Task: estimate the HSE result for Al_C–O_C in C (Fd-3m) (charge 0, spin 1/2, about Cs symmetry, nucleus: C with 4 C at 1.53 to 1.54 Å, 3.7 Å from the atom with the most spin, mean of 2 alike).
Answer: smallest-magnitude principal value of the ¹³C hyperfine tensor 9.86 MHz, A(¹³C) principal value (second largest in magnitude) 10.0 MHz, A(¹³C) principal value (largest in magnitude) 14.4 MHz and core polarisation term of the ¹³C isotropic HFCC -0.98 MHz

Task: estimate the HSE result for B on C's site next to Cl on C's site in 4H-SiC (P63mc) (4H polytype, charge +1, spin 1/2, on the hexagonal site of C and the quasi-cubic site of C, about Cs symmetry, nucleus: C with 4 Si at 1.88 to 1.89 Å, 4.36 Å from the atom with the most spin, mean of 2 alike).
Answer: smallest-magnitude principal value of the ¹³C hyperfine tensor 21.7 MHz, A(¹³C) principal value (second largest in magnitude) 21.7 MHz, A(¹³C) principal value (largest in magnitude) 25.8 MHz and core polarisation term of the ¹³C isotropic HFCC -0.89 MHz